Calculated properties

| Compound | System | Method | Remark | Transition-state level on the energy profile, with the gas-phase reactant as zero [eV] |
|---|---|---|---|---|
| the reaction HCOOH* → HCOO* + H* on Mo(110) precovered with 7.1 F per nm² | 1.12 nm² cell | rev-vdW-DF2 | this method missed its lab check on clean surfaces' barriers; the layer rearranges into a higher form than its reference, and a lower one may exist; any barrier to entering the layer is left out; further bonds break past the saddle | -0.64 |
| the reaction HCN* → CH* + N* on Al-terminated θ-CuAl2(001) | - | RPBE//rev-vdW-DF2 | - | -0.10 |